Simulation summary

| crystal | symmetry | case | functional | remark | substitution energy E_sub [eV] |
|---|---|---|---|---|---|
| Cd2ZnTe3 | No. 9 | I replacing Te (site 2 of 3), substitution level 1/18 | r2SCAN | doubtful | 0.99 |
| ordered Cd0.5Hg0.5Se0.25Te0.75 | No. 115 | Zn replacing Hg, substitution level 1/8 | r2SCAN | - | -0.71 |
| Ca2MnNi3As4 | No. 21 | Bi replacing As (site 1 of 3), substitution level 1/12 | PBEsol | - | 1.70 |
| Sr5Pd2In | No. 69 | Ba replacing Sr (3-fold site), substitution level 1/20 | r2SCAN | - | 0.10 |
| Au7AgIn6Sn2 | No. 25 | Bi replacing Sn (next to 2 Ag and 5 Au), substitution level 1/4 | GAM | doubtful: it includes the strain energy of another functional's geometry | -0.07 |
| rock-salt TaC | Fm-3m | Ru substituting for Ta, 1 in 16 | HSE06 | doubtful | 3.58 |
| YSc2 | No. 164 | Hf replacing Y, substitution level 1/9 | BEEF-vdW | doubtful: it includes the strain energy of another functional's geometry | 0.16 |
| ordered Hf0.5Ti0.5As0.5P0.5 | No. 186 | Te replacing P, substitution level 1/8 | AM05 | doubtful: it includes the strain energy of another functional's geometry | 2.33 |
| In5GaSe6 | No. 156 | Si replacing In (site 2 of 5), substitution level 1/20 | BEEF-vdW | - | 1.58 |
| WMo3Se4Te4 | Pmm2 | Fe substituting for Mo (site 3 of 3), 1 in 6 | LDA | doubtful: it includes the strain energy of another functional's geometry | 1.65 |
| C15 TaV2 | Fd-3m | Co substituting for V, 1 in 16 | PET-OMat-S (machine-learned potential) | - | -0.74 |
| Ba4AgIn | No. 123 | Cd replacing Ag, substitution level 1/4 | PBEsol | - | -0.28 |
| PtTeCl2 | P21/m | Sb substituting for Pt, 1 in 8 | r²SCAN+rVV10 | - | 0.95 |
| ordered Ga0.25Al0.75As | No. 8 | Ge replacing Ga (site 1 of 2), substitution level 1/4 | MACE-MPA-0 (machine-learned potential) | - | 0.91 |
| rhombohedral BN | - | O replacing N, substitution level 1/32 | SCAN+rVV10 | - | 1.65 |
| ordered In0.75Ga0.25P0.5As0.5 | No. 160 | Sn replacing P (site 1 of 4), substitution level 1/12 | PBEsol+D3(BJ) | doubtful: it includes the strain energy of another functional's geometry | 1.50 |